{"formula": "CoInF4", "sg": "P-43m", "xc": "CHGNet 0.3.0 (machine-learned potential)", "volume per atom [Å^3/atom]": 17.7}